Computed values

Fr2AsBr5 [I4mm] by r2SCAN+rVV10 -> in-plane (ab) electron effective mass 0.83 m₀, me*[001] 1.2 m₀